{"compound": "Ge1 Pt1 Ru3 Si2 Zr2", "space_group": "Amm2", "method": "HSEsol", "theoretical E_g [eV]": 0.00}
{"compound": "C12 F8 N4 O2", "space_group": "C2/m", "method": "GGA-PBEsol", "theoretical E_g [eV]": 1.18}
{"compound": "Bi2 S2 Sb1", "space_group": "C2/m", "system": "biaxially strained by +3% in the (001) plane", "method": "HSE", "cell length a [Å]": 11.98, "b lattice parameter [Å]": 4.302, "lattice constant c [Å]": 12.73, "calculated density [g/cm^3]": 6.745, "mean nearest-neighbor separation [Å]": 2.617, "shortest Sb–neighbor distance in the first coordination shell [Å]": 2.823}
{"compound": "Bi1 I6 In1 Rb2", "space_group": "R3", "method": "DFT-LDA", "theoretical min. direct gap [eV]": 1.191}
{"compound": "P1 Sr1", "space_group": "Fm-3m", "method": "GGA-PBEsol", "density of states N(E) averaged over approximately E_F ± 0.2 eV [states/eV per atom]": 1.496, "⟨v_F⟩ [10⁵ m/s]": 3.328, "energy difference ΔE with respect to the C2/m phase [meV atom⁻¹]": 230.9}
{"compound": "Cu1 In1 Ni2", "space_group": "P4/mmm", "method": "r²SCAN", "cell length a [Å]": 3.830, "lattice constant c [Å]": 3.534, "calculated density [g/cm^3]": 9.472, "mean nearest-neighbor separation [Å]": 2.606}
{"compound": "Pt2 S3 Se3 Ti1", "space_group": "P3m1", "system": "biaxially strained by +1.6% in the (0001) plane", "method": "r2SCAN+D3(BJ)", "V/N [Å3/atom]": 20.7}
{"compound": "Ba2SrSn3O9", "space_group": "Cmmm", "method": "SevenNet-0 (machine-learned potential)", "ΔH_f [eV/atom]": -2.22}